Simulation summary

r²SCAN predicts that Hf2Ir3Si (hafnium iridium silicide) (space group R-3m, No. 166) has a 5d-projected local density of states at the Fermi level per eV per hafnium atom of 0.53, a 5d-projected local density of states at the Fermi level per eV per iridium atom of 0.31 and a 3p-projected local density of states at the Fermi level per eV per silicon atom of 0.24.
r²SCAN predicts that AgAu6Al2 intermetallic (space group Amm2, No. 38) (remark: metallic, and in good metals electrons carry most of the heat) has a K/μ of 3.98, a longitudinal sound velocity of 3.10 km/s, a S-wave velocity VS of 1.34 km/s, a Debye-averaged speed of sound of 1.52 km/s, a Debye temperature TD of 172 K and a minimum phonon thermal conductivity of 0.46 W m-1 K-1.
r2SCAN+rVV10 predicts that CaGa2Sb2 (calcium gallium antimonide) (space group R-3m, No. 166) has a C11 of 102 GPa, a C12 of 27.4 GPa, a C13 of 29.9 GPa, a C33 of 77.9 GPa, a C44 of 32.5 GPa and a C14 of 13.8 GPa.
r2SCAN+rVV10 shifted to the HSE06 gap predicts that C20H10F10 (space group P-1, No. 2) has a refractive index at 50° from [001] at a wavelength of 589 nm of 1.49, a refractive index for 589 nm light polarised at an angle of 38° to the a-axis of 1.84 and a refractive index at 589 nm for light polarized at 32° to b of 3.48.
r²SCAN predicts that Hf4CuP (space group P4/mcc) (remark: metallic, and in good metals electrons carry most of the heat) has a K/μ of 2.40, a longitudinal sound velocity of 4.23 km/s, a S-wave velocity VS of 2.19 km/s, a Debye-averaged speed of sound of 2.45 km/s, a Debye temperature TD of 278 K and a minimum phonon thermal conductivity of 0.70 W m-1 K-1.
r²SCAN gives HfNi15Al4 (space group P4/mmm) a DOS at EF with SOC of 0.56 per eV per atom and a spin-orbit-corrected cohesive energy E_coh of 4.88 eV/atom.
r²SCAN predicts that Mg2Rh3Te (magnesium rhodium telluride) (space group P-3m1, No. 164) has a Rh spin moment magnitude (with SOC) of 0.22 μ_B and a net spin moment μS from a spin-orbit calculation of 0.65 μB per formula unit.
r²SCAN gives MgHf2Pd9 intermetallic (space group P4/mmm, No. 123) a C11 of 235 GPa, a C12 of 142 GPa, a C13 of 140 GPa, a C33 of 221 GPa, a C44 of 97.7 GPa and a C66 of 99.3 GPa.
r²SCAN gives RbLu(SeO4)2 (space group C2/m, No. 12) an energy above the ground-state hull of 0.0 meV atom⁻¹, a cohesive energy Ec of 4.42 eV/atom and a mass per unit volume of 4.23 g/cm^3.
r2SCAN+rVV10 gives NpH2Br6 (space group Pnnm, No. 58) a separation of the two highest valence bands in the VBM spin channel of 0.00 eV.
r²SCAN predicts that V5RhGe2 (vanadium rhodium germanide) (space group P-4m2, No. 115) has a 3d-projected local density of states at the Fermi level per eV per vanadium atom of 1.01, a 4d-projected local density of states at the Fermi level per eV per rhodium atom of 0.47, a 4s-projected local density of states at the Fermi level per eV per germanium atom of 0.011 and a 4p-projected local density of states at the Fermi level per eV per germanium atom of 0.10.
r²SCAN predicts that KRhHfS3 (potassium rhodium hafnium sulfide) (space group P2_1/m, No. 11) has a barycentre of the filled part of the S 3p band referenced to the Fermi energy of -3.83 eV.
r²SCAN gives Hf4C2BiAs (space group P-6m2) a width of the hyperbolic frequency range of 0.00 eV and a mean imaginary part of the interband dielectric function from 800 to 2500 nm of 36.
r2SCAN+rVV10 gives Li2LaBiSe4 (lithium lanthanum bismuth selenide) (space group P2/m, No. 10) a formation energy of -1.39 eV/atom.
r2SCAN+rVV10 gives Rb2Ca2AsP (space group P4mm, No. 99) an average Bader volume of Rb of 32.7 Å^3, an average Bader volume of Ca of 15.6 Å^3, an average Bader volume of As of 52.9 Å^3 and an average Bader volume of P of 50.6 Å^3.
r²SCAN predicts that HfTaAg (space group P4/nmm) has a C11 of 201 GPa, a C12 of 113 GPa, a C13 of 120 GPa, a C33 of 195 GPa, a C44 of 78.4 GPa and a C66 of 79.2 GPa.